| Crystal | Space group | System | Functional | Remark | Result |
|---|---|---|---|---|---|
| LiCa2NSe | P4/mmm | C(N) center, sublattice concentration 1/8 | GAM | doubtful: it includes the strain energy of another functional's geometry | substitution energy 3.7 eV |
| YSc2GaN4 | R3m | - | HSE06 | - | computed largest energy gap near the Fermi level 1.272 eV; computed E_gap (HOMO-LUMO) 1.272 eV |
| ordered In0.2Ga0.4Al0.4P | I-4m2 | Sn(Ga) center, sublattice concentration 1/6 | TM | doubtful: it includes the strain energy of another functional's geometry | substitution energy 1.6 eV |
| (10-11) Ir3Cu2 surface | R-3m | thickness t = 4.6 Å | BEEF-vdW | doubtful: the cells may differ in a second way, such as a distortion that only some of them made, so their differences needn't come from the stated change | density of electronic states g(E) within roughly 0.2 eV on either side of the Fermi level 1.411 states/eV per atom |
| Ba2Ti2O5 | P4/mmm | neutral Ba-on-Ti antisite, 36-atom cell | HSE03 | - | density of electronic states g(E) within roughly 0.4 eV on either side of the Fermi level 0.262 states/eV per atom |
| (100) AuSn5P4 surface | I4/mmm | thickness t = 3.9 Å | HSE06 | - | vacuum work function 4.7 eV |
| Mn3Co | Fm-3m | (110) surface, 7.9 Å film | r²SCAN | - | average nearest-neighbor distance ⟨dNN⟩ 2.548 Å; film thickness (nucleus to nucleus) 6.937 Å; smallest interatomic separation 2.522 Å |
| Zn6TeS5 | P31m | - | PET-OMAD-S (machine-learned potential) | - | bulk modulus B0 70 GPa |
| KNa2P | Pmmn | - | HSE06 | - | computed largest energy gap near the Fermi level 0.879 eV; computed E_gap (HOMO-LUMO) 0.879 eV |
| Pd3Sb2 | Ibam | (010) surface, 16.3 Å film | r²SCAN | - | density of electronic states g(E) within roughly 0.2 eV on either side of the Fermi level 0.391 states/eV per atom |
| MgLa3AlS7 | P63 | As substituting for S (site 3 of 3), 1 in 14 | r²SCAN | - | unit-cell parameter a 10.31 Å; c 6.118 Å; mean nearest-neighbor distance dNN of the dopant site 2.476 Å; change in cell volume per atom 0.351 % |
| Fr3FeF6 | Fm-3m | - | r²SCAN | - | unit-cell parameter a 9.635 Å |
| Ca2Ni2GaC | Immm | neutral v(C) center, cell size N_atoms = 24 | r²SCAN | - | mean radial shift ⟨Δr⟩ of the defect's first neighbours (negative if inward) -0.027 Å; max. displacement of host atoms 0.027 Å |
| Mg2Ni3In3 | P63/mcm | neutral Mg interstitial, 32-atom cell | HSE06 | - | density of electronic states g(E) within roughly 0.4 eV on either side of the Fermi level 0.215 states/eV per atom |
| ordered Ga0.2Al0.8P0.8As0.2 | Imm2 | - | N12-SX | doubtful | effective mass of electrons 0.33 mₑ |
| NbCo3Al2 | P4/mmm | - | MACE-MPA-0 (machine-learned potential) | - | formation energy per atom -0.4 eV per atom |